Computed values

MgZnSeTe (R3m), As substituting for Se, 1 in 7 by PBEsol => substitution energy 2.5 eV
neptunium trichloride (NpCl3) (P6_3/m, no. 176), (0001) surface plane, 10.5 Å slab by r2SCAN => ionization energy 4.7 eV